PBEsol predicts that As on the Se site in Cd2 S2 Se1 Sn1 (P3m1) (sublattice concentration 1/4) has a substitution energy of 0.99 eV.
HSE06 predicts that Br substituting for C in Ni3C (R-3c) (1 in 8) (remark: doubtful: it includes the strain energy of another functional's geometry) has a substitution energy of 3.29 eV.